Simulation summary

bilayer of SnSSe (Se-Sn-S from the bottom) on GaSe sliding from AbbA BcA to AbbA CaB stacking, anion positions in capital letters, lowest plane first, strained to remove the lattice mismatch / HSE06-D3(BJ) on r2SCAN+rVV10 geometries (remark: not checked against measurements) / change in the vacuum-to-vacuum electric potential difference, top minus bottom 39.2 mV / reversible 2D polarisation P_⊥ (half the absolute change in perpendicular dipole moment per unit area) 0.173 pC/m
bilayer of GaSe-type In2SSe (S-In-In-Se from the bottom) sliding from AbbA BaaB to AbbA CbbC stacking, sites labeled bottom to top, uppercase for anions and lowercase for cations / HSE06-D3(BJ) on r2SCAN+rVV10 geometries (remark: not checked against measurements) / change in the vacuum-to-vacuum electric potential difference, top minus bottom 22.4 mV / reversible 2D polarisation P_⊥ (half the absolute change in perpendicular dipole moment per unit area) 0.099 pC/m
an antiparallel bilayer of H-WTe2 on HfS2 sliding from AbC AcA to AbC BaB stacking, sites lettered from the bottom, anions in capitals, strained to a common lattice / rev-vdW-DF2 (remark: not checked against measurements; rough, as the gap is nearly or fully closed) / change in the vacuum-to-vacuum electric potential difference, top minus bottom -17.0 mV / reversible 2D polarisation P_⊥ (half the absolute change in perpendicular dipole moment per unit area) 0.075 pC/m